Calculated properties

Crystal & Symmetry & System & Theory & Remark & Work function [eV] \\
\hline
CrNb2CN2(010) & Imm2, #44 & 6.5 Å thick film & PBEsol & - & 3.61 \\
HfPtSe2Te2 & - & two-dimensional structure & LDA & doubtful & 4.56 \\
PtSeTe(11-20) & P3m1, #156 & 9.8 Å thick film & PBE & - & 4.69 \\
Si2CGe(11-20) & R3m, #160 & 5.3 Å thick film & PBE & - & 4.98 \\